DFT results

compound & symmetry & method & formation energy per atom [eV/atom] \\
\hline
ZrTi$_4$Se$_{10}$ & P$\bar{3}$m1 & rev-vdW-DF2 & -1.2 \\